metal-insulator-metal stack (amorphous Al2O3, W(110) electrodes, O excess of 6.2 atoms/nm²), O atom (bonded to 4 Al at 1.83 to 2.09 Å; 4.0 Å from the defect's centre; 3.8 Å into the amorphous Al2O3 from the electrode's outer plane) at an O vacancy (3.8 Å into the amorphous Al2O3 from the electrode's outer plane) in a stack | r2SCAN ΔSCF (remark: atoms' shifts narrowly missed their lab check; one small model of the interface; the stack has a lower, rebuilt form; includes a wider rearrangement of the stack; a lower structure may be missing) | core-level O 1s binding-energy shift (relative to the same atom without the defect): 0.87 eV
non-crystalline In–Ga–Zn oxide with [In]:[Ga]:[Zn] = 3:1:1, O atom (neighbours Ga at 1.97 Å (which has 5 O), In at 2.13 Å (6 O), In at 2.13 Å (6 O), In at 2.60 Å (5 O); 2.71 Å from the defect) at an O vacancy holding two H (charge 0; as two H on metals; the missing O was bonded to 4 In; nearest metals In at 2.1 Å, In at 2.2 Å, In at 2.4 Å, In at 2.6 Å and In at 3.8 Å) | HSE06 ΔSCF on r2SCAN geometries (remark: not checked against measurements; a learned potential made the glass; the structure isn't a minimum in HSE06) | core-level O 1s binding-energy shift (relative to its element's mean in the defect-free film): -0.42 eV
non-crystalline In–Ga–Zn oxide with [In]:[Ga]:[Zn] = 3:2:1, O atom (of a hydroxyl; neighbours Ga at 2.04 Å (which has 5 O), Zn at 2.19 Å (5 O), In at 2.21 Å (7 O); H at 0.974 Å; 0.97 Å from the defect) at interstitial H (charge +1; as a hydroxyl; nearest metals Zn at 2.3 Å, Ga at 2.4 Å, In at 2.6 Å, Ga at 3.0 Å and In at 3.0 Å) | LAK ΔSCF on r2SCAN geometries (remark: a learned potential made the glass; without the cell's charged background, about 0.2 eV higher per unit of positive charge) | core-level O 1s binding-energy shift (relative to its element's mean in the defect-free film): 1.67 eV
reduced-density amorphous InGaZnO4 (ρ = 5.24 g cm⁻³), O atom (neighbours Zn at 1.92 Å (which has 4 O), In at 2.07 Å (4 O), In at 2.12 Å (4 O); 1.87 Å from the defect) at an O vacancy (charge +2; the missing O was bonded to 1 In, 1 Ga and 1 Zn; nearest metals Zn at 1.8 Å, In at 2.3 Å, Ga at 2.5 Å, Ga at 3.5 Å and In at 4.0 Å) | LAK ΔSCF on r2SCAN geometries (remark: not checked against measurements; a learned potential made the glass; includes a lasting rearrangement of the glass; without the cell's charged background, about 0.2 eV higher per unit of positive charge) | core-level O 1s binding-energy shift (relative to its element's mean in the defect-free film): 0.29 eV
non-crystalline In–Ga–Zn oxide with [In]:[Ga]:[Zn] = 1:1:2, O atom (of those within 4 Å) whose 1s level changes most at an O vacancy holding one H (charge -1; with two electrons trapped on metals) | LAK ΔSCF on r2SCAN geometries (remark: not checked against measurements; a learned potential made the glass; without the cell's charged background, about 0.2 eV higher per unit of positive charge; most sites may ionize in a larger cell; some sites include a lasting rearrangement of the glass; most sites are probably less stable than at charge +1) | core-level O 1s binding-energy shift (relative to its element's mean in the defect-free film, mean over the 3 sites where it's bonded to 1 In and 3 Zn): -0.43 eV | core-level O 1s binding-energy shift (relative to its element's mean in the defect-free film, mean over the 4 sites where it's bonded to 3 Zn): -1.11 eV
gallium zinc oxide (amorphous, 1 Ga per 1 Zn), O atom (of a hydroxyl; neighbours Ga at 1.86 Å (which has 4 O), Zn at 2.02 Å (4 O); H at 0.986 Å; 0.99 Å from the defect) at interstitial H (charge +1; as a hydroxyl; nearest metals Ga at 2.3 Å, Ga at 2.3 Å, Zn at 2.4 Å, Ga at 2.7 Å and Zn at 3.0 Å) | LAK ΔSCF on r2SCAN geometries (remark: a learned potential made the glass; includes a lasting rearrangement of the glass; without the cell's charged background, about 0.2 eV higher per unit of positive charge) | core-level O 1s binding-energy shift (relative to its element's mean in the defect-free film): 1.27 eV
HfZrO4 [Pc], Y on Hf's site next to interstitial H, polar orthorhombic phase, Hf and Zr in alternate (001) planes, charge -2, atom: O with 2 Zr at 2.08 to 2.32 Å, 1 Hf at 2.18 Å, 1 Y at 2.23 Å and 2 O at 2.42 to 2.44 Å, 2.2 Å from the defect | PBEsol ΔSCF on r2SCAN geometries (remark: such values missed their lab check) | core-level O 1s binding-energy shift (relative to the same site in the perfect crystal): -0.38 eV | core-level O 1s binding-energy shift (relative to the mean over O's sites in the perfect crystal): -0.61 eV
non-crystalline In–Ga–Zn oxide with [In]:[Ga]:[Zn] = 2:3:1, O atom (of a hydroxyl; neighbours Zn at 1.96 Å (which has 4 O), Zn at 2.13 Å (5 O); H at 0.970 Å; 0.97 Å from the defect) at interstitial H (charge -1; as a hydroxyl; nearest metals Zn at 2.3 Å, Zn at 2.4 Å, Ga at 2.5 Å, Ga at 2.6 Å and Zn at 2.7 Å) | LAK ΔSCF on r2SCAN geometries (remark: a learned potential made the glass; metals trap two of the electrons, and in HSE06 such forms are almost never as stable as charge +1; without the cell's charged background, about 0.2 eV higher per unit of positive charge) | core-level O 1s binding-energy shift (relative to its element's mean in the defect-free film): 0.40 eV
(OH + H)/Si(100)-(2×1) (one pair per dimer, all OH on one side of the row), O atom (in a molecule with no bond to the surface; bonded to C; accepting an H bond from O) of intact adsorbed CF3COOH, surface coverage 0.85 nm⁻² | HSE06 ΔSCF on r2SCAN+rVV10 geometries (remark: not checked against measurements; the surface is metastable, as it has a lower form; at best metastable, as a reacted form is lower; less sure, as electrons probably drifted into a level that the hole pulls down) | core-level O 1s binding-energy shift (relative to O bonded to C in gaseous CF3COOH): -2.08 eV
non-crystalline In–Ga–Zn oxide with [In]:[Ga]:[Zn] = 1:3:2, O atom (neighbours Ga at 1.80 Å (which has 4 O), Zn at 1.94 Å (4 O), Zn at 1.98 Å (4 O)), pristine structure from quench run 8 | r2SCAN ΔSCF (remark: not checked against measurements; a learned potential made the glass) | core-level O 1s binding-energy shift (relative to its element's mean in the defect-free film): -0.26 eV
adsorbate-free Pt(111), O atom (in C6H5CoO; bonded to C) of the adsorbed product of the step CoCp(CO)2 → Co(C5H5)(CO)* + CO*, surface coverage 0.94 nm⁻² | RPBE ΔSCF on r2SCAN+rVV10 geometries (remark: not checked against measurements; not fully relaxed in its magnetic state; the product may have lower forms) | core-level O 1s binding-energy shift (relative to O bonded to C in gaseous CoCp(CO)2, after adding the adsorbate-free surface's work function): -2.27 eV
non-crystalline In–Ga–Zn oxide with [In]:[Ga]:[Zn] = 5:1:3, O atom (neighbours In at 2.08 Å (which has 5 O), In at 2.09 Å (5 O), Zn at 2.13 Å (3 O), In at 2.45 Å (6 O); 3.12 Å from the defect) at an O vacancy holding two H (charge 0; as two H on metals; the missing O was bonded to 2 In and 2 Zn; nearest metals In at 2.1 Å, Zn at 2.3 Å, In at 2.4 Å, Zn at 2.6 Å and Zn at 3.7 Å) | LAK ΔSCF on r2SCAN geometries (remark: not checked against measurements; a learned potential made the glass) | core-level O 1s binding-energy shift (relative to its element's mean in the defect-free film): 0.26 eV
amorphous Al2O3/amorphous InGaZnO4 heterostructure, O atom (bonded to 3 Al at 1.78 to 1.89 Å; 2.9 Å from the defect's centre; 5.3 Å into the amorphous Al2O3 from the other interface) at an O vacancy with added Cl (charge +1; 5.2 Å into the amorphous Al2O3 from the interface) in a stack | r2SCAN ΔSCF on HSE06 geometries (remark: atoms' shifts narrowly missed their lab check; one small model of the interface) | core-level O 1s binding-energy shift (relative to the mean line inside the amorphous Al2O3 without the defect): 0.78 eV
hydroxylated monoclinic HfO2 (001) facet with 7.6 μ-OH groups per nm², O atom (bonded to 2 H, and to Hf of the surface; donating 2 H bonds to O) of intact adsorbed H2O, surface coverage 0.95 nm⁻² | HSE06 ΔSCF on r2SCAN+rVV10 geometries (remark: not checked against measurements) | core-level O 1s binding-energy shift (relative to O bonded to 2 H in gaseous H2O): -0.93 eV
amorphous Al2O3 on amorphous InGa3Zn2O8, O atom (bonded to 4 Al at 1.80 to 2.07 Å; 4.6 Å into the amorphous Al2O3 from the interface) in a stack | HSE06 ΔSCF (remark: atoms' shifts narrowly missed their lab check; one small model of the interface) | core-level O 1s binding-energy shift (relative to the mean line inside the amorphous Al2O3): 0.45 eV
amorphous Al2O3 layer on a bixbyite-structured In2O3(001) substrate, O atom (bonded to 2 Al at 1.85 to 2.01 Å and 2 In at 2.24 to 2.37 Å; 1.9 Å from the defect's centre; 0.4 Å into the amorphous Al2O3 from the interface) at an O vacancy (charge +2; 0.1 Å into the amorphous Al2O3 from the interface) in a stack | HSE06 ΔSCF (remark: atoms' shifts narrowly missed their lab check; one small model of the interface; includes a wider rearrangement of the stack) | core-level O 1s binding-energy shift (relative to the same atom without the defect): 1.99 eV
hydroxylated hexagonal La2O3(0001), with 10.0 OH per nm², surface O atom (bonded to H and 2 La, and to Ta of the adsorbate; 0.1 Å above the adsorbate-free surface's top heavy atom) beside the adsorbed product of the step O-Ta(NtBu)(NEt2)2* + H2O → O-Ta(NtBu)(NEt2)(OH)* + HNEt2 (earlier: Ta(NtBu)(NEt2)3 binds at O-H and loses NEt2 as HNEt2), coverage 0.83 per nm² | PBEsol ΔSCF on r2SCAN+rVV10 geometries (remark: its lab check passed, but had no case like this; one of several forms of this termination; the surface is metastable, as it has a lower form; the substrate's O line converged slowly; the product may have lower forms; a little less sure, as it converged slowly) | core-level O 1s binding-energy shift (relative to the substrate's own line): 2.41 eV
amorphous SiO2 with a surface Si-CH3 density of 4.1 nm⁻², O atom (in C12H28HfO4; bonded to C and Hf, and to Si of the surface) of reacted Hf(OiPr)4 (split into C9H21HfO3 (on O) and C3H7O (on Si)), surface coverage 0.34 nm⁻² | r2SCAN ΔSCF on r2SCAN+rVV10 geometries (remark: not checked against measurements; one small patch, and a learned potential made the glass; other products may be lower) | core-level O 1s binding-energy shift (relative to O bonded to C and Hf in gaseous Hf(OiPr)4): 1.20 eV | initial-state part of the O 1s shift (relative to O bonded to C and Hf in gaseous Hf(OiPr)4): 1.56 eV | final-state (screening) part of the O 1s shift (relative to O bonded to C and Hf in gaseous Hf(OiPr)4): -0.36 eV
non-crystalline In–Ga–Zn oxide with [In]:[Ga]:[Zn] = 4:1:1, random atom, defect-free | HSE06 ΔSCF on r2SCAN geometries (remark: not checked against measurements; a learned potential made the glass) | core-level O 1s binding-energy shift (relative to its element's mean in the defect-free film, mean over 56 sites): 0.03 eV | core-level O 1s binding-energy shift (relative to its element's mean in the defect-free film, lowest of 56 sites): -0.85 eV | core-level O 1s binding-energy shift (relative to its element's mean in the defect-free film, highest of 56 sites): 0.97 eV | scatter (1σ) of the core-level O 1s binding-energy shift (over 56 sites): 0.37 eV | core-level O 1s binding-energy shift (relative to its element's mean in the defect-free film, mean over the 9 sites where it's bonded to 2 In and 1 Ga): 0.05 eV
metal-insulator-metal stack (amorphous SiO2, Mo(110) electrodes, O excess of 1.8 atoms/nm²), O atom (bonded to 2 Mo at 1.97 to 2.08 Å and 1 La at 2.21 Å; bonded to the added La; 1.3 Å outside the electrode's outer plane) at La on Mo's site (1.6 Å into the amorphous SiO2 from the electrode's outer plane) in a stack | LAK ΔSCF on r2SCAN geometries (remark: atoms' shifts narrowly missed their lab check; one small model of the interface; the stack has a lower, rebuilt form; includes a wider rearrangement of the stack; atoms move off their sites) | core-level O 1s binding-energy shift (relative to the same atom without the defect): -0.09 eV
amorphous In-Zn oxide (In:Zn = 2:1), O atom (neighbours Zn at 1.97 Å (which has 4 O), In at 2.02 Å (5 O), Zn at 2.04 Å (5 O); 3.74 Å from the defect) at an O vacancy (charge 0; the missing O was bonded to 1 In and 3 Zn; nearest metals Zn at 1.9 Å, In at 2.2 Å, Zn at 2.3 Å, Zn at 2.3 Å and In at 3.3 Å) | HSE06 ΔSCF on r2SCAN geometries (remark: not checked against measurements; a learned potential made the glass; includes a lasting rearrangement of the glass) | core-level O 1s binding-energy shift (relative to its element's mean in the defect-free film): -0.19 eV
HfO2 on SiO2/Si(001), O atom (bonded to 4 Hf at 2.06 to 2.56 Å; 1.1 Å from the defect's centre; 1.9 Å into the amorphous HfO2 from the SiO2/HfO2 interface nearest the channel's upper face) at an O vacancy (charge +2; 1.6 Å into the amorphous HfO2 from the SiO2/HfO2 interface nearest the channel's upper face) in a stack | PBEsol ΔSCF on HSE06 geometries (remark: atoms' shifts narrowly missed their lab check; one small model of the interface; includes a wider rearrangement of the stack; atoms move off their sites; the defect has rebonded away from its first site; a final state kept from drawing electrons into an empty level; includes this model's interface dipole) | core-level O 1s binding-energy shift (relative to the mean line inside the amorphous SiO2 on the channel's upper face without the defect): -0.99 eV | initial-state part of the O 1s shift (relative to the mean line inside the amorphous SiO2 on the channel's upper face without the defect): 0.33 eV | final-state (screening) part of the O 1s shift (relative to the mean line inside the amorphous SiO2 on the channel's upper face without the defect): -1.32 eV
MIM structure with a monoclinic ZrO2(010) dielectric, TiN(001) electrodes and 5.5 × 10¹⁴ cm⁻² of excess O, O atom (bonded to 1 Ti at 1.92 Å and 2 Zr at 2.02 to 2.27 Å; 2.8 Å from the defect's centre; 2.1 Å into the monoclinic ZrO2(010) from the electrode's outer plane) at C on N's site (in the electrode's outer plane) in a stack | PBEsol ΔSCF on r2SCAN geometries (remark: atoms' shifts narrowly missed their lab check; one small model of the interface) | core-level O 1s binding-energy shift (relative to the same atom without the defect): -0.06 eV | initial-state part of the O 1s shift (relative to the same atom without the defect): -0.11 eV | final-state (screening) part of the O 1s shift (relative to the same atom without the defect): 0.05 eV
amorphous Al2O3/amorphous SiO2 heterostructure, O atom (bonded to 3 Al at 1.79 to 1.90 Å; 3.4 Å from the defect's centre; 3.8 Å into the amorphous Al2O3 from the other interface) at an O vacancy (charge +2; 4.4 Å into the amorphous Al2O3 from the interface) in a stack | HSE06 ΔSCF (remark: atoms' shifts narrowly missed their lab check; one small model of the interface; includes a wider rearrangement of the stack) | core-level O 1s binding-energy shift (relative to the same atom without the defect): 1.11 eV
indium zinc oxide (amorphous, 1 In per 1 Zn), O atom (of those within 4 Å) whose 1s level changes most at an O vacancy holding one H (charge -1; with two electrons trapped on metals) | LAK ΔSCF on r2SCAN geometries (remark: not checked against measurements; a learned potential made the glass; without the cell's charged background, about 0.2 eV higher per unit of positive charge; most sites may ionize in a larger cell; some sites aren't minima in HSE06; most sites are probably less stable than at charge +1) | core-level O 1s binding-energy shift (relative to its element's mean in the defect-free film, mean over 18 sites): -0.37 eV | core-level O 1s binding-energy shift (relative to its element's mean in the defect-free film, lowest of 18 sites): -1.50 eV | core-level O 1s binding-energy shift (relative to its element's mean in the defect-free film, highest of 18 sites): 0.27 eV | core-level O 1s binding-energy shift (relative to its element's mean in the defect-free film, mean over the 8 sites where it's bonded to 2 In and 2 Zn): -0.35 eV | core-level O 1s binding-energy shift (relative to its element's mean in the defect-free film, mean over the 3 sites where it's bonded to 3 In and 1 Zn): -0.10 eV | core-level O 1s binding-energy shift (relative to its element's mean in the defect-free film, mean over the 4 sites where it's bonded to 1 In and 3 Zn): -0.55 eV
indium zinc oxide (amorphous, 1 In per 2 Zn), O atom (neighbours Zn at 1.92 Å (which has 4 O), Zn at 1.92 Å (4 O), Zn at 2.01 Å (4 O), Zn at 2.20 Å (4 O)), pristine structure from quench run 3 | HSE06 ΔSCF on r2SCAN geometries (remark: not checked against measurements; a learned potential made the glass) | core-level O 1s binding-energy shift (relative to its element's mean in the defect-free film): 0.27 eV
amorphous In-Ga-Zn oxide (In:Ga:Zn = 2:1:3), O atom (neighbours Zn at 2.03 Å (which has 4 O), In at 2.10 Å (5 O), Zn at 2.17 Å (5 O), In at 2.17 Å (6 O); 3.36 Å from the defect) at an O vacancy (charge 0; the missing O was bonded to 2 In and 2 Zn; nearest metals Zn at 1.4 Å, In at 1.8 Å, Zn at 1.9 Å, In at 2.5 Å and In at 3.5 Å) | LAK ΔSCF on r2SCAN geometries (remark: not checked against measurements; a learned potential made the glass) | core-level O 1s binding-energy shift (relative to its element's mean in the defect-free film): -0.34 eV
AlN, Zn–O defect pair (Zn_Al–O_N), charge 0, atom: O with 3 Al at 1.87 to 1.88 Å and 1 Zn at 2.25 Å, part of the defect | HSE06 ΔSCF on r2SCAN geometries (remark: such values missed their lab check) | core-level O 1s binding-energy shift (relative to O on N's site at charge +1): -1.15 eV
amorphous ZrO2/amorphous Al2O3 heterostructure, O atom (bonded to 2 Al at 1.74 Å and 1 Zr at 2.50 Å; 1.7 Å from the defect's centre; 1.8 Å into the amorphous Al2O3 from the interface) at an O vacancy (charge +2; 3.0 Å into the amorphous Al2O3 from the interface) in a stack | HSE06 ΔSCF (remark: atoms' shifts narrowly missed their lab check; one small model of the interface; includes a wider rearrangement of the stack; includes this model's interface dipole) | core-level O 1s binding-energy shift (relative to the mean line inside the amorphous ZrO2 without the defect): 0.88 eV
m-phase HfO2(001) on an amorphous SiO2 layer, O atom (bonded to 1 Si at 1.58 Å and 1 Hf at 2.01 Å with an angle of 117°; 3.4 Å from the defect's centre; 0.3 Å into the amorphous SiO2 from the interface) at an O vacancy with 2 Al in place of 2 Hf beside it (charge +2; 1.2 Å into the monoclinic HfO2 from the interface) in a stack | HSE06 ΔSCF (remark: atoms' shifts narrowly missed their lab check; one small model of the interface; atoms move off their sites) | core-level O 1s binding-energy shift (relative to the same atom without the defect): -0.06 eV
bare W(110), O atom (bonded to O) of intact adsorbed O2, coverage 0.88 per nm² | PBEsol ΔSCF on r2SCAN+rVV10 geometries (remark: not checked against measurements; at best metastable, as a reacted form is lower) | core-level O 1s binding-energy shift (relative to O bonded to 2 H in gaseous H2O, after adding the adsorbate-free surface's work function): -4.53 eV
amorphous In-Ga-Zn oxide (In:Ga:Zn = 1:2:1), O atom (neighbours Zn at 1.87 Å (which has 4 O), Ga at 1.90 Å (3 O), In at 2.04 Å (5 O); 3.27 Å from the defect) at an O vacancy (charge 0; the missing O was bonded to 2 Ga and 1 Zn; nearest metals Zn at 1.6 Å, Ga at 1.7 Å, Ga at 2.3 Å, Ga at 2.8 Å and Zn at 3.7 Å) | r2SCAN ΔSCF (remark: not checked against measurements; a learned potential made the glass) | core-level O 1s binding-energy shift (relative to its element's mean in the defect-free film): -0.23 eV